Computed values

## gallium arsenide (GaAs), titanium hopping between interstitial positions, +1 charge state, unpaired electrons: 3
RPA+ on r²SCAN's orbitals results
migration barrier in all three dimensions: 1.55 eV

## BaO, Ba migration by the vacancy mechanism, rock-salt, charge -2
RPA+ on r²SCAN's orbitals results
remark: not checked against measurements
E_m (shortest jump, 3.92 Å): 1.47 eV